amorphous SiO2 surface bearing 4.1 OH groups per nm², reaction [C2H3O2]* + MoCl5 → Cl* + [C2H3O2]MoCl4 at a full inhibitor layer of acetic acid (bound by AcOH + OH* → C2H3O2* + H2O; 3.4 per nm²), 1.45 nm² cell, gas at 10 Pa / transition-state theory on r2SCAN+rVV10 (remark: not checked against measurements; from a constrained structure, not a true saddle; one patch of a glass that a learned potential made; the slab has a lower form; with estimated vibrations) / Arrhenius parameter E_a for the rate constant from the adsorbed state at 400 °C: 1.83 eV / base-10 logarithm of the Arrhenius A factor for reaction from the adsorbed precursor state in s⁻¹ at 400 °C: 13.2 / log10(k/s⁻¹) from the adsorbed state at 400 °C: -0.5 / log10(k_rev/s⁻¹) at 400 °C: 1.4 / log10 of the reactive sticking probability at 400 °C: -9.7
bare Ru(0001), reaction [C2H3O2]* + AlMe2(OiPr) → Me* + [C2H3O2]AlMe(OiPr)* (AlMe2(OiPr) = isopropoxodimethylaluminium) at a full inhibitor layer of acetic acid (bound by AcOH → C2H3O2* + ½ H2; 7.6 per nm²), less one molecule per cell,, 1.57 nm² cell, gas at 10 Pa / transition-state theory on rev-vdW-DF2//r2SCAN+rVV10 (remark: not checked against measurements; with estimated vibrations) / Arrhenius parameter E_a for the rate constant from the adsorbed state at 250 °C: 0.49 eV / log10(k/s⁻¹) from the adsorbed state at 250 °C: 8.4 / log10(k_rev/s⁻¹) at 250 °C: -0.2 / log10 of the gross forward rate per site in s⁻¹ at 250 °C, not corrected for the reverse reaction: 0.1
β-Si3N4(0001) with surface group densities of 6.0 nm⁻² (OH) and 6.0 nm⁻² (NH), reaction O-H* + Ru(dmbd)(CO)3 → O-Ru(CO)3(dmbd·H)* (Ru(dmbd)(CO)3 = tricarbonyl(2,3-dimethylbutadiene)ruthenium), 1.50 nm² cell, gas at 10 Pa / transition-state theory on rev-vdW-DF2//r2SCAN+rVV10 (remark: this method missed its lab check on sticking probabilities; the saddle may be that of another motion; the slab has a lower form) / Arrhenius parameter E_a for the rate constant from the adsorbed state at 250 °C: 1.18 eV / log10(k/s⁻¹) from the adsorbed state at 250 °C: 1.2 / log10(k_rev/s⁻¹) at 250 °C: 4.6 / log10 of the gross forward rate per site in s⁻¹ at 250 °C, not corrected for the reverse reaction: -8.8
bare W(110), reaction HfCp2Cl2 → Hf(C5H5)2Cl* + Cl* (HfCp2Cl2 = dichlorobis(cyclopentadienyl)hafnium) at a full inhibitor layer of aniline (bound by aniline → C6H6N* + ½ H2; 2.0 per nm²), less one molecule per cell,, 1.48 nm² cell, gas at 10 Pa / transition-state theory on optB88-vdW//r2SCAN+rVV10 (remark: not checked against measurements; with estimated vibrations) / Arrhenius parameter E_a for the rate constant from the adsorbed state at 250 °C: 0.36 eV / log10(k/s⁻¹) from the adsorbed state at 250 °C: 9.6 / log10(k_rev/s⁻¹) at 250 °C: 8.0 / log10 of the gross forward rate per site in s⁻¹ at 250 °C, not corrected for the reverse reaction: 4.1